DFT results

According to r²SCAN+rVV10, neutral Te on the Se site (Te_Se) (site 2 of 4) in Mo₃Se₄TaTe₄ (P1, No. 1) (24-atom cell) has a mean outward shift of the defect site's first shell of neighbours of 0.117 Å and a largest shift of a host atom of 0.127 Å.
According to r²SCAN, a neutral N vacancy (V_N) (next to 3 Al and 1 Nb) in AlC₂N₂Nb₃ (P3m1, No. 156) (32-atom cell) has a mean outward shift of the defect site's first shell of neighbours of -0.018 Å and a largest shift of a host atom of 0.128 Å.
At the r²SCAN level, neutral Ti on the In site (Ti_In) in In₃S₈TiY₃ (R3̄m, No. 166) (30-atom cell) shows a mean outward shift of the defect site's first shell of neighbours of -0.306 Å and a largest shift of a host atom of 0.381 Å.
At the r²SCAN level, a neutral W-on-V antisite in VW4CN4 (P3m1) (40-atom cell) shows a mean outward shift of the defect site's first shell of neighbours of 0.016 Å.
At the r²SCAN level, a neutral Al vacancy (site 1 of 3) in InAlSb2 (Pm) (48-atom cell) shows a mean outward shift of the defect site's first shell of neighbours of -0.271 Å and a largest shift of a host atom of 0.613 Å.
At the r²SCAN level, a neutral Nb vacancy (V_Nb) (site 4 of 4) in AlC₂MoNb₂ (P3m1, No. 156) (48-atom cell) shows a mean outward shift of the defect site's first shell of neighbours of 0.043 Å.
According to r²SCAN, a neutral N vacancy (Vac_N) (5-fold site) in Ba₂N₃V (Cmcm, No. 63) (36-atom cell) has a mean outward shift of the defect site's first shell of neighbours of 0.238 Å and a largest shift of a host atom of 0.256 Å.
At the r²SCAN level, a neutral Ir vacancy (Vac_Ir) in GeIrV₆ (Pm3̄, No. 200) (32-atom cell) shows a mean outward shift of the defect site's first shell of neighbours of -0.025 Å and a largest shift of a host atom of 0.032 Å.